Calculated properties

Holes in CaBi<sub>2</sub>O<sub>4</sub> [C2/c] was studied in HSE, where its maximum PF/τ at 300 K equals 4.6 ×10¹⁰ W/(m K² s), its maximum PF/τ at 600 K equals 6.3 ×10¹⁰ W/(m K² s) and its maximum PF/τ at 900 K equals 7.3 ×10¹⁰ W/(m K² s).